formula; symmetry; theory; result
C6H17NO2P2; No. 2; r2SCAN+rVV10; energy separation ΔE to the next valence band 0.04 eV
MgCrB14; No. 74; r²SCAN; "Cr quadrupolar coupling constant CQ (absolute value) 20.0 MHz; highest nuclear quadrupole resonance frequency of chromium 10.1 MHz"
Ca8Pt2Bi; C2/m; r²SCAN; "unscreened free-carrier plasma energy ħω_p 2.16 eV; minimum unscreened ħω_p over polarizations 1.91 eV; ħω of the lowest plasmon 10.20 eV; localized surface plasmon resonance quality factor −ε1/ε2 at 633 nm 0.45; opaque-surface solar absorptance α_sol 47 %; luminous transmittance of a 10 nm thick film 45 %"
Li3CmI6; C2; r2SCAN+rVV10; formation energy per atom -1.43 eV atom⁻¹
Mn6Co5Ru; No. 71; r²SCAN; "average Bader volume of Mn 10.5 Å^3; average Bader volume of Co 12.5 Å^3; average Bader volume of Ru 16.5 Å^3"
Bi2MgVO6; No. 14; r2SCAN+U; "Curie temperature 14 K; molecular-field ordering temperature 18 K; Weiss temperature 18 K; bandwidth of the spin-wave dispersion 16 meV; magnon stiffness 43 meV Å²; exchange stiffness constant 0.14 pJ/m"
Tb3Rh3Ga8; No. 71; r²SCAN; "stiffness coefficient c11 185 GPa; stiffness coefficient c12 74.6 GPa; stiffness coefficient c13 67.0 GPa; stiffness coefficient c22 154 GPa; stiffness coefficient c23 76.8 GPa; stiffness coefficient c33 175 GPa"
Rb2NaPBr6; No. 225; HSE06; calculated Eg 2.79 eV
ZrTaC2; No. 123; r²SCAN; "avg. Bader charge (Zr) 1.99 e; avg. Bader charge (Ta) 1.99 e; avg. Bader charge (C) -1.99 e"
Ba2GaNbO6; No. 225; r²SCAN; "5p-projected electron count per Ba site in the occupied bands 5.9; occupied Ba 5p band center relative to the valence band maximum -10.05 eV; 4s-projected electron count per Ga site in the occupied bands 0.5; occupied Ga 4s band center relative to the valence band maximum -5.95 eV; 4p-projected electron count per Ga site in the occupied bands 0.8; occupied Ga 4p band center relative to the valence band maximum -3.72 eV"
RbCuUSe3; No. 63; r2SCAN+rVV10; "occupied U 5f band center relative to the valence band maximum -0.69 eV; 4p-projected electron count per Se site in the occupied bands 4.6; occupied Se 4p band center relative to the valence band maximum -2.88 eV"
Zr5Nb2; No. 139; r²SCAN; "bare plasma frequency ωpl 5.13 eV; √⟨v_F²⟩ 3.89 ×10⁵ m/s; ρ0λ product 7.75 ×10⁻¹⁶ Ω m²; smallest principal plasma frequency 3.52 eV; maximum plasma frequency 5.77 eV; ρλ product along the best axis 6.06 ×10⁻¹⁶ Ω m²"